{"compound": "Ba2Pd2Ge", "space_group": "Fdd2", "method": "r²SCAN", "plasmonic quality −ε1/ε2 at 633 nm": 0.28, "sunlight absorbed by an opaque piece [%]": 48, "daylight through a 10 nm film [%]": 36, "width of hyperbolic range [eV]": 0.00, "mean interband ε2 from 800 to 2500 nm": 28}
{"compound": "Lu5Ga3O", "space_group": "I4/mcm", "method": "r²SCAN", "plasmonic quality −ε1/ε2 at 633 nm": 0.37, "sunlight absorbed by an opaque piece [%]": 42, "daylight through a 10 nm film [%]": 29, "width of hyperbolic range [eV]": 0.00, "mean interband ε2 from 800 to 2500 nm": 37}